Computed values

[PBEsol] rutile SnO2 (P42/mnm), P on Sn's site, charge +1: on-site force constant of P (softest direction) = 15.6 eV/Å², on-site force constant of P (intermediate direction) = 23.0 eV/Å², on-site force constant of P (stiffest direction) = 28.6 eV/Å²
[PBEsol] zinc blende BAs, phosphorus substituting for boron (PB), neutral charge state (remark: rough, as its electronic state depends on the k-points; the force constants are rough): on-site force constant of P (softest direction) = 12.6 eV/Å², on-site force constant of P (intermediate direction) = 12.6 eV/Å², on-site force constant of P (stiffest direction) = 14.0 eV/Å²
[PBEsol] GaAs, phosphorus substituting for arsenic (PAs), neutral charge state: on-site force constant of P (in any direction) = 11.2 eV/Å²
[PBEsol] α-Ga2O3, phosphorus substituting for gallium (PGa), net charge +2 e: on-site force constant of P (softest direction) = 27.6 eV/Å², on-site force constant of P (intermediate direction) = 31.4 eV/Å², on-site force constant of P (stiffest direction) = 31.4 eV/Å²